Computed values

Task: estimate the hybrid DFT (HSE06) result for K3LaY2Te6 (space group C2/m).
Answer: calculated band gap Eg 2.06 eV

Q: What does hybrid DFT (HSE06) give for LaMnO3 (lanthanum manganese oxide) (space group P4/mbm, no. 127)?
A: The calculated band gap Eg is 0.00 eV.
In the lab, LaMnO3 (Pnma) shows a band gap of 1.1 eV (approximate value).

Q: What does hybrid DFT (HSE06) give for CuRh2F11 (copper rhodium fluoride) (space group Iba2, no. 45)?
A: The calculated band gap Eg is 0.55 eV.

Task: estimate the r²SCAN+rVV10 result for Cs2RbAs (cesium rubidium arsenide) (space group P63/mmc, no. 194).
Answer: calculated band gap Eg 0.20 eV

Task: estimate the hybrid DFT (HSE06) result for CaMg3C4O12 (space group R32, no. 155).
Answer: calculated band gap Eg 7.03 eV

Task: estimate the hybrid DFT (HSE06) result for W2Ca2SrBa3O12 (space group P1, no. 1).
Answer: calculated band gap Eg 4.43 eV

Task: estimate the r²SCAN+rVV10 result for ScTlPo2 (space group R-3m).
Answer: calculated band gap Eg 0.00 eV

Q: What does hybrid DFT (HSE06) give for CaMg3O4 (calcium magnesium oxide) (space group Cmmm, no. 65)?
A: The calculated band gap Eg is 5.81 eV.

Task: estimate the hybrid DFT (HSE06) result for K3Ce3PuS8 (potassium cerium plutonium sulfide) (space group R-3m, no. 166).
Answer: calculated band gap Eg 1.23 eV

Task: estimate the hybrid DFT (HSE06) result for RbMnRhAs2 (rubidium manganese rhodium arsenide) (space group I-4m2, no. 119).
Answer: calculated band gap Eg 0.00 eV

Task: estimate the hybrid DFT (HSE06) result for SrBaNCl (space group R-3m, no. 166).
Answer: calculated band gap Eg 2.36 eV

Q: What does hybrid DFT (HSE06) give for Ba2CdUS6 (barium cadmium uranium sulfide) (space group C2/m, no. 12)?
A: The calculated band gap Eg is 1.88 eV.

Q: What does hybrid DFT (HSE06) give for C20H28Cd3N2O20 (space group P-1)?
A: The calculated band gap Eg is 4.09 eV.

Task: estimate the hybrid DFT (HSE06) result for C16H11OCl (space group P1, no. 1).
Answer: calculated band gap Eg 3.02 eV

Task: estimate the hybrid DFT (HSE06) result for Fr2NaPbF6 (francium sodium lead fluoride) (space group Fm-3m, no. 225).
Answer: calculated band gap Eg 1.26 eV

Q: What does DFT (r2SCAN) give for Rb3PO4·7H2O (space group P21, no. 4)?
A: The calculated band gap Eg is 4.95 eV.

Task: estimate the r²SCAN+rVV10 result for AlBi2Se4Br (space group C2/m, no. 12).
Answer: calculated band gap Eg 1.60 eV

Q: What does DFT (r2SCAN) give for Mg14ZrCu (space group Amm2)?
A: The calculated band gap Eg is 0.00 eV.

Task: estimate the GW (G0W0@r²SCAN) result for Ag2SrSiSeS3 (space group P1, no. 1).
Answer: calculated band gap Eg 1.72 eV

Task: estimate the DFT (r2SCAN) result for NiPdAs6 (nickel palladium arsenide) (space group C2/m, no. 12).
Answer: calculated band gap Eg 0.00 eV

Q: What does DFT (r2SCAN) give for the Mg-Ag-Sn compound Mg8Ag2Sn (space group C2/m, no. 12)?
A: The calculated band gap Eg is 0.00 eV.

Task: estimate the DFT (r2SCAN) result for ZnSrPH (space group P4/nmm, no. 129).
Answer: calculated band gap Eg 1.11 eV

Task: estimate the r²SCAN+rVV10 result for CsRb3Cu2As2 (space group Pm).
Answer: calculated band gap Eg 1.17 eV

Task: estimate the hybrid DFT (HSE06) result for C14H10CuN6O4 (space group Cc, no. 9).
Answer: calculated band gap Eg 3.91 eV